1. Sc₈HfP₆ (R3̄), at p = 1.5 GPa: PET-OMAD-S (machine-learned potential) volume per atom 20 Å³ per atom
2. yttrium scandate (Pnma): hybrid DFT (HSE06) onset energy of strong light absorption (abs. coeff. 10/μm) 6.660 eV, optical reflectance for 589 nm light 11.21 %, n(589 nm) 2.007, Im(ñ) at 589 nm 0.000, n(193 nm) 2.681, Im(ñ) at 193 nm 0.027
3. ordered NaMgAs₀.₅P₀.₅ (P4̄m2), lattice fixed to that of Na₂Cd₂AsP: PBEsol+D3 conduction-band effective mass 0.10 m0
4. LaSn2TaO6 (Fm-3m): DFT (r2SCAN) ρ 6.815 g/cm³, avg. NN distance r_NN 2.226 Å, a 8.603 Å, avg. NN distance at the La site (6 neighbors) 2.324 Å
5. LiOH (R3m): GW (G0W0@PBE) theoretical minimum direct band gap 7.822 eV
6. RuGaH₆ (R3̄): hybrid DFT (HSE06) (remark: doubtful: it relaxed to a cell whose proportions differ from the given one's by over 8%) elastic constant C44 27.27 GPa, largest on-site spin moment 0.609 Bohr magnetons, Hill-averaged Poisson ratio 0.155, polycrystalline longitudinal sound velocity 4.114 km/s, transverse acoustic velocity v_T in polycrystalline form 2.628 km/s, Debye temperature (elastic) 424.8 K
7. Al₇PAs₆ (R3m): DFT (r2SCAN) volume per atom 23 Å³ per atom
8. SrVSbO₆ (P1): hybrid DFT (HSE06) onset energy of strong light absorption (abs. coeff. 10/μm) 3.888 eV, optical reflectance for 589 nm light 12.48 %, n(589 nm) 2.092, Im(ñ) at 589 nm 0.000, n(193 nm) 2.150, Im(ñ) at 193 nm 0.959